Formula & System & Theory & Remark & Result \\
\hline
Si$_4$O$_5$N$_2$ in non-crystalline form & reaction Si-N + HCl → Si-Cl + H-N of one molecule with one Si-N bond, 3 typical bonds, averaged & PBE0-D3(BJ) on r²SCAN+rVV10 geometries & the same calculation in r2SCAN+rVV10 missed its lab check on reaction energies; a learned potential made the glass; many such bonds gave no path; at some sites the attacked bond doesn't fully break & energy of the product minus that of the free molecule plus the empty glass 0.83 eV \\
WO(OH)Cl$_2$* + H* -> WOCl$_2$* + H$_2$O* on W (110) & - & r²SCAN+rVV10//rev-vdW-DF2 & this method puts whole depositions too far uphill & reaction energy relative to isolated adsorbed species, without coadsorbate interactions 1.29 eV \\
the reaction BH3* → BH2* + H* on Ru(10-15) precovered with 1.8 acac per nm² & 1.69 nm² cell, acac: acetylacetonate & optB88-vdW//rev-vdW-DF2 & not checked against measurements & reaction energy relative to isolated adsorbed species, without coadsorbate interactions -0.51 eV \\
reaction Hf(CH3O)(MeCp)2(NH3)* → Hf(CH3O)(MeCp)2(NH2)* + H* on Hf/N-terminated HfN(100) & - & optB88-vdW//rev-vdW-DF2 & this method puts whole depositions too far uphill & reaction energy relative to isolated adsorbed species, without coadsorbate interactions -1.83 eV \\
CH$_2$CH(ads) → CH$_2$C(ads) + H(ads) on Al-terminated D023-ZrAl$_3$(110) & - & optB88-vdW//rev-vdW-DF2 & not checked against measurements & reaction energy relative to isolated adsorbed species, without coadsorbate interactions 0.07 eV \\
hydroxylated m-ZrO$_2$(-111) (2.3 terminal OH, 2.3 bridging OH, 2.3 H$_2$O per nm²) & etch step *Zr + *OH + HF(g) + HF(g) → *Zr-F + HF(g) + H2O(g) (HF turning OH into H2O, with a second HF as the proton's relay), 1.33 nm² surface cell & RPBE//r²SCAN+rVV10 & not checked against measurements; the product is barely a minimum & adsorbed product complex energy with respect to the isolated reactants -0.80 eV; energy required to desorb both gaseous products 0.23 eV \\
splitting of Pt(acac)2 adsorbed on Pt(111) into surface-bound Pt(CH$_3$C(O)CHC(CH$_2$)O)(acac) and one H adatom & acac: acetylacetonate & r²SCAN+rVV10//rev-vdW-DF2 & this method puts whole depositions too far uphill & reaction energy relative to isolated adsorbed species, without coadsorbate interactions -0.57 eV \\
H$_2$O(a) → OH(a) + H(a) on the Mo(110) surface with a preadsorbed chlorine density of 8.9 atoms/nm² & surface cell area 1.12 nm² & r²SCAN+rVV10//rev-vdW-DF2 & not checked against measurements; the layer rearranges into a higher form than its reference, and a lower one may exist & reaction energy relative to isolated adsorbed species, without coadsorbate interactions -0.98 eV \\
reaction NH* → H* + N* on Al/Cu-terminated η2-CuAl(001) (axes b < c < a) & - & optB88-vdW//rev-vdW-DF2 & not checked against measurements & reaction energy relative to isolated adsorbed species, without coadsorbate interactions 0.48 eV \\
dissociation of adsorbed CH$_3$CNCH$_3$ into adsorbed CH$_3$N and CH$_3$C on the Al-terminated NiAl(100) surface & - & optB88-vdW//rev-vdW-DF2 & not checked against measurements & reaction energy relative to isolated adsorbed species, without coadsorbate interactions -0.07 eV \\
β-Si$_3$N$_4$(0001) surface with 6.0 NH$_2$ groups and 6.0 NH groups per nm² & etch step (*N)2(*NH)ZrF + HCl(g) → (*N)2ZrClF···*NH2 (HCl adding across the Zr-N back bond (to *NH); Zr in place of the reacting Si atom; the site also has a dative bond to *NH), 1.50 nm² surface cell & rev-vdW-DF2//r²SCAN+rVV10 & not checked against measurements & E(product) − E(separated reactants) -1.39 eV \\
reaction Ir(C2H4)2(Cp)* → Ir(C2H4)(Cp)* + C2H4* on Ir(211) & - & r²SCAN+rVV10//rev-vdW-DF2 & this method puts whole depositions too far uphill; an adsorbate's ring lies on the surface, and has nearly left its metal & reaction energy relative to isolated adsorbed species, without coadsorbate interactions -0.55 eV \\